First-principles data

mBEEF run on Cs₂LiCrBr₆ (P3̄m1) finished: magnetic moment = 0.3 μB per atom
r²SCAN run on Fe4PtPd3 (Pmma), neutral Fe vacancy (site 2 of 2), 32-atom cell finished: electronic density of states near the Fermi level (within about 0.4 eV) = 0.651 states/eV per atom, spin polarisation of the electronic states near the Fermi level = -60.83 %, net magnetic moment of the simulation cell (spin only) = 52.47 Bohr magnetons, largest atomic spin magnetic moment = 3.309 Bohr magnetons